DFT results

HSE06 run on 4H-silicon carbide, oxygen in an interstitial position paired with boron on the carbon site, 4H polytype, charge +2, spin 1/2, on the quasi-cubic site of C, about Cs symmetry, nucleus: C with 4 Si at 1.84 to 1.90 Å, 2.81 Å from the atom with the most spin, mean of 2 alike finished: ¹³C isotropic hyperfine parameter a_iso = 9.89 MHz, ¹³C anisotropic hyperfine parameter b (A∥ = a + 2b) = 5.23 MHz, ∫(ρ↑ − ρ↓) dV over the atom's Voronoi cell = 0.046 electrons, spin-up minus spin-down s occupation in the atom's PAW sphere = 0.002 electrons, atomic p spin population ρp (PAW sphere) = 0.027 electrons
DD-PBE0 on HSE06 geometries run on cubic diamond (carbon), substitutional fluorine dopant, charge 0, spin 3/2, about C3v symmetry, nucleus: C with 4 C at 1.48 to 1.56 Å, 1.48 Å from the atom with the most spin, mean of 6 alike (remark: a state with opposed spins is lower; not HSE06's ground state) finished: ¹³C isotropic hyperfine parameter a_iso = -9.09 MHz, ¹³C anisotropic hyperfine parameter b (A∥ = a + 2b) = 0.52 MHz, ∫(ρ↑ − ρ↓) dV over the atom's Voronoi cell = -0.004 electrons